Compound	Symmetry	Theory	Result
Co<sub>3</sub>Pd<sub>5</sub>Ni<sub>2</sub>	P3m1, no. 156	DFT (PBEsol)	cell length a 2.644 Å; lattice parameter c 21.05 Å
WSn<sub>3</sub>S<sub>5</sub>Se<sub>3</sub>	Cm, no. 8	r2SCAN meta-GGA	cell length a 12.84 Å; unit-cell parameter b 7.618 Å; lattice parameter c 7.386 Å
strontium digermanide (SrGe<sub>2</sub>)	R-3m, no. 166	r2SCAN meta-GGA	cell length a 4.108 Å; lattice parameter c 32.01 Å
Cd<sub>2</sub>Zn<sub>5</sub>S<sub>7</sub>	R3m, no. 160	r2SCAN meta-GGA	cell length a 3.891 Å; lattice parameter c 67.69 Å